Calculated properties

1. ThGeTe [I4/mmm]: r2SCAN+rVV10 real dielectric function ε$_{1}$(633 nm) 11, imaginary permittivity ε″ at 633 nm 7.4